Simulation summary

monoclinic Ti₂MoC₂ [#12] | r2SCAN | colour CIELAB (L*): 74 | colour CIELAB (a*): 3 | colour CIELAB (b*): 3 | colour CIELAB (C*): 4
Mg3VIr4 [P4/mmm] | r2SCAN | colour CIELAB (L*): 81 | colour CIELAB (a*): -1 | colour CIELAB (b*): -2 | colour CIELAB (C*): 2
monoclinic Cu₂Au₃Al₂ [#12] | r2SCAN | colour CIELAB (L*): 85 | colour CIELAB (a*): 1 | colour CIELAB (b*): 5 | colour CIELAB (C*): 5
Sc2Pd4ZnSn [R-3m] | r2SCAN | colour CIELAB (L*): 67 | colour CIELAB (a*): 16 | colour CIELAB (b*): 2 | colour CIELAB (C*): 16
hexagonal YPdGa [#189] | r2SCAN | colour CIELAB (L*): 74 | colour CIELAB (a*): 1 | colour CIELAB (b*): -1 | colour CIELAB (C*): 1
tetragonal Ni₂PdCu₉ [#123] | r2SCAN | colour CIELAB (L*): 83 | colour CIELAB (a*): 0.00 | colour CIELAB (b*): 2 | colour CIELAB (C*): 2
orthorhombic Pd₆Cu₅In [#65] | r2SCAN | colour CIELAB (L*): 82 | colour CIELAB (a*): 1 | colour CIELAB (b*): 6 | colour CIELAB (C*): 6
monoclinic Zr₃Ru₂Ga₄ [#12] | r2SCAN | colour CIELAB (L*): 77 | colour CIELAB (a*): 1 | colour CIELAB (b*): 3 | colour CIELAB (C*): 3